First-principles data

| formula | symmetry | functional | spin polarization of the current (negative for minority spin) [%] | rms Fermi velocity [10⁵ m/s] | minimum plasma frequency over all directions [eV] | ρλ [10⁻¹⁶ Ω m²] | ρ_0λ along the optimal transport axis [10⁻¹⁶ Ω m²] | resistivity scaling figure of merit ρ_0 × λ (worst axis) [10⁻¹⁶ Ω m²] |
|---|---|---|---|---|---|---|---|---|
| NiNb4B | #124 | r²SCAN+rVV10 | 0.0 | 2.68 | 2.14 | 22.1 | 14.7 | 29.7 |